Simulation summary

At the SCAN level, PbSiO4 (I4_1md) (remark: doubtful: it includes the strain energy of another functional's geometry) shows an energy of mixing from PbO2 and SiO2 in the P42/mnm structure of 202.6 meV/atom.